Computed values

Task: estimate the MACE-MPA-0 (machine-learned potential) result for the neutral H interstitial in MgCd5S3Se3 (#156) (36-atom cell, chemical potentials of the pure elements).
Answer: defect formation enthalpy ΔHf 0.94 eV

Q: What does PET-OMat-S (machine-learned potential) give for the neutral Li interstitial in Ga2S2Te (#109) (30-atom cell, chemical potentials of the pure elements)?
A: The defect formation enthalpy ΔHf is -1.26 eV.

Q: What does rev-vdW-DF2 give for a neutral vacant Mo site in WMoSe2Te2 (#156) (24-atom cell, chemical potentials of the pure elements)?
A: The defect formation enthalpy ΔHf is 3.69 eV.

Q: What does PBE+D3 give for a neutral Si-on-Ge antisite (site 2 of 2) in GeSiO4 (#47) (36-atom cell, chemical potentials of the pure elements) (remark: doubtful: it includes the strain energy of another functional's geometry)?
A: The defect formation enthalpy ΔHf is -3.46 eV.

Q: What does DFT (PBEsol) give for a neutral vacant Al site (next to 6 Al and 6 Cu) in AlCu (#2) (30-atom host supercell, Al-rich regime) (remark: doubtful: it includes the strain energy of another functional's geometry)?
A: The defect formation enthalpy ΔHf is 1.51 eV.

Q: What does AM05 give for a neutral S vacancy in CdPbSSe (R3m) (28-atom cell, from the pure elements)?
A: The defect formation enthalpy ΔHf is 2.23 eV.

Q: What does DFT (PBEsol) give for a neutral vacant Ge site in SrPbGe2O6 (#123) (30-atom cell, chemical potentials of the pure elements)?
A: The defect formation enthalpy ΔHf is 5.34 eV.

Task: estimate the r2SCAN meta-GGA result for a neutral vacant Ti site in TiN (#194) (48-atom host supercell, N-rich regime) (remark: doubtful: it includes the strain energy of another functional's geometry).
Answer: defect formation enthalpy ΔHf 0.52 eV

Q: What does PET-OMat-S+D3(BJ) (machine-learned potential) give for a neutral Zr-on-Sn antisite in ZrSnS2Se2 (#156) (24-atom cell, chemical potentials of the pure elements)?
A: The defect formation enthalpy ΔHf is -2.70 eV.

Q: What does PBE+D3 give for a neutral vacant Zn site (site 2 of 3) in Mg3Zn3Se5O (#146) (24-atom cell, chemical potentials of the pure elements) (remark: doubtful: it includes the strain energy of another functional's geometry)?
A: The defect formation enthalpy ΔHf is 3.17 eV.

Q: What does MACE-MPA-0 (machine-learned potential) give for a neutral O interstitial in rock-salt ZrN (Fm-3m) (32-atom cell, Zr-rich)?
A: The defect formation enthalpy ΔHf is -0.27 eV.

Task: estimate the MACE-MPA-0 (machine-learned potential) result for a neutral Si-on-Ge antisite in GeSi5 (#10) (24-atom host supercell, Si-rich regime).
Answer: defect formation enthalpy ΔHf 0.00 eV

Q: What does PW91 give for a neutral Hg vacancy (site 2 of 3) in Cd3Hg3Se2Te4 (P3m1) (36-atom cell, from the pure elements) (remark: doubtful: it includes the strain energy of another functional's geometry)?
A: The defect formation enthalpy ΔHf is 2.40 eV.

Task: estimate the r2SCAN+D3(BJ)-ATM result for a neutral vacant P site (next to 3 Al and 1 In) in InAl2P3 (#156) (24-atom supercell under -2.4% (0001) biaxial strain ({111} of the parent cubic lattice), pure-element chemical potentials).
Answer: defect formation enthalpy ΔHf 3.94 eV

Task: estimate the DFT (PBEsol) result for a neutral vacant Se site in Pb2SSe (#166) (28-atom cell, chemical potentials of the pure elements).
Answer: defect formation enthalpy ΔHf 2.19 eV

Q: What does DFT-LDA give for a neutral vacant N site (site 3 of 4) in Ti8N5 (#115) (26-atom host supercell, Ti-rich regime) (remark: doubtful: it includes the strain energy of another functional's geometry)?
A: The defect formation enthalpy ΔHf is 0.47 eV.

Q: What does MACE-MPA-0 (machine-learned potential) give for a neutral vacant Ge site in TiSnGe2O8 (#65) (24-atom cell, chemical potentials of the pure elements) (remark: doubtful)?
A: The defect formation enthalpy ΔHf is 10.45 eV.

Task: estimate the rVV10 result for a neutral vacant Pb site in massicot (PbO) (32-atom host supercell, Pb-rich regime).
Answer: defect formation enthalpy ΔHf 3.49 eV

Task: estimate the DFT-LDA result for a neutral Ba vacancy in BaAl4 (I4/mmm) (under +1.5% of biaxial strain in the (001) plane, 25-atom cell, Al-rich).
Answer: defect formation enthalpy ΔHf 2.08 eV

Q: What does PBE+D3(BJ) give for a neutral Se-on-Mo antisite (site 1 of 4) in Mo4Se3S5 (#8) (24-atom cell, chemical potentials of the pure elements)?
A: The defect formation enthalpy ΔHf is 5.78 eV.

Task: estimate the MACE-MPA-0 (machine-learned potential) result for a neutral vacant Ni site (site 2 of 2) in CoNi3 (#139) (32-atom host supercell, Ni-rich regime).
Answer: defect formation enthalpy ΔHf 1.72 eV

Task: estimate the DFT (PBEsol) result for a neutral vacant Te site (next to 3 Sb and 3 Te) in GeSb2Te4 (#166) (28-atom cell, chemical potentials of the pure elements).
Answer: defect formation enthalpy ΔHf 0.69 eV

Q: What does DFT (PBE) give for a neutral O vacancy (site 2 of 6) in Pb3ZrTi2O9 (Pmm2) (30-atom cell, from the pure elements)?
A: The defect formation enthalpy ΔHf is 4.61 eV.

Task: estimate the PBE+D3(BJ) result for the neutral Li interstitial in MoSSe (#187) (36-atom cell, chemical potentials of the pure elements) (remark: doubtful).
Answer: defect formation enthalpy ΔHf -1.14 eV